Calculated properties

We ran r2SCAN+rVV10 on BeSi3B21As3 in P1 and found that its ρ_calc is 3.21 g/cm³, its cohesive energy is 5.69 eV/atom and its DOS at the Fermi level is 0.042 per eV per atom.
We ran DFT (r2SCAN) on BeTi3B5 in R32 and found that its ρ_calc is 4.30 g/cm³, its energy above the convex hull of competing phases is 24 meV per atom, its cohesive energy is 6.37 eV/atom and its DOS at the Fermi level is 0.22 per eV per atom.